Simulation summary

yttrium orthovanadate (space group C2/c), substitutional W on the Y site, 1 of 4 replaced
functional: r²SCAN
net spin magnetisation per cell: 3.001 μB